DFT (PBE) predicts that Co6TiSiGe5 (P6mm) has a net spin moment of 0.00 μB/atom.

optB86b-vdW gives NiPt2Fe (P4/mmm) (+2.25% shear strain between [100] and [001]) a net spin moment of 1.16 μB/atom.

DFT (PBEsol) predicts that Y2CoNiO6 (P4mm) (on the lattice of Bi2CoNiO6) has a net spin moment of 0.14 μB/atom.

DFT (r2SCAN) predicts that CoRh (R-3m) (at 12 GPa) has a net spin moment of 1.35 μB/atom.

DFT (r2SCAN) gives Cu2ZnSnO4 (P-3m1) (at 8 GPa) a net spin moment of 0.07 μB/atom.

DFT (PBEsol) gives CoRuAl (F-43m) (on the lattice of CoCuAl) a net spin moment of 0.67 μB/atom.

DFT (PBEsol) gives VTaO4 (Cmmm) (remark: not the ground state) a net spin moment of 0.00 μB/atom.

DFT (PBE) predicts that CoInK2F6 (Fm-3m) has a net spin moment of 0.22 μB/atom.

DFT (r2SCAN) gives CrCu2NaF7 (C2/c) a net spin moment of 0.36 μB/atom.

DFT (r2SCAN) gives CeC3O6H3 (R3m) a net spin moment of 0.08 μB/atom.

r²SCAN+D3(BJ) predicts that Ba2NdSbO6 (R-3) (-3.6% uniaxial strain along [0001]) (remark: 4f moments left out) has a net spin moment of 0.00 μB/atom.

DFT (r2SCAN) predicts that Mn3K2Rb3O6 (I-42d) has a net spin moment of 1.00 μB/atom.

DFT (PBEsol) predicts that Al2TiRu (Fm-3m) has a net spin moment of 0.11 μB/atom.

rVV10 gives FeOCl (P2/c) (-1.5% uniaxial strain along [100], other dimensions held) a net spin moment of 0.00 μB/atom.

DFT (PBE) gives MnPd (Pm-3m) (on the lattice of NiMn) a net spin moment of 2.12 μB/atom.

DFT (PBEsol) predicts that CuNi4La (P-6m2) (+0.5% uniaxial strain along [0001]) (remark: doubtful) has a net spin moment of 0.09 μB/atom.